compound, space group, method, germanium 4s occupation number per atom, DOS-weighted average of E − E_F over occupied Ge 4s states [eV], germanium 4p occupation number per atom, DOS-weighted average of E − E_F over occupied Ge 4p states [eV]
CaGe2Mg4, P42/mnm, r2SCAN, 1.8, -8.60, 4.4, -2.48